Simulation summary

bare (0001)-oriented ruthenium surface, surface Ru atom (bonded to 9 Ru, and to Ga of the adsorbate; level with the adsorbate-free surface's top heavy atom; one of 3 alike) beside reacted GaMe3 (split into CH3Ga (on Ru) and 2 × CH3 (on Ru)), coverage = 0.99/nm2 by RPBE ΔSCF on r²SCAN+rVV10 geometries (remark: its lab check passed, but had no case like this; other products may be lower) → BE(Ru 3d5/2) relative to the Fermi edge with single-line experimental calibration 279.61 eV, Ru 3d5/2 relative binding energy (substrate line set to zero) -0.38 eV